Crystal, System, Method, Remark, Result
Ca4PtAu, "(101) thin film, ~12 Å slab cut parallel to the {111} planes of the cubic parent structure", HSEsol+SOC, -, DOS within ~0.2 eV of EF 0.308 states/eV per atom
Au4Si, "(110) thin film, ca. 8 Å thick", optB88-vdW, doubtful, work function 4.86 eV